First-principles data

crystal & system & theory & remark & E_ads (negative for stable adsorption) [eV] \\
\hline
CF2 on an a-SiO2 surface with an OH density of 4.1 nm⁻² & coverage 0.69 × 10¹⁴ cm⁻², molecular state & RPBE-D3//r2SCAN+rVV10 & the same calculation in r2SCAN+rVV10 missed its lab check; one small patch, and a learned potential made the glass; the surface is metastable, as it has a lower form; at best metastable, as a reacted form is lower in r2SCAN+rVV10 & -0.43 \\